DFT results

## ReTe2 in Pa-3, (001) surface, 6.5 Å film
DFT-PBEsol results
surface energy: 0.28 J/m^2

## AlIn3N4 in R-3m, #166, (11-20) slab, film thickness 4.8 Å
DFT-r2SCAN results
surface energy: 2.02 J/m^2

## Rh2Si in Pnma, (100) surface, 10.7 Å film
DFT-PBEsol results
surface energy: 2.57 J/m^2

## PtCo2 in I4/mmm, #139, (1 1 0) slab, film thickness 3.7 Å
PBEsol+SOC results
surface energy: 2.58 J/m^2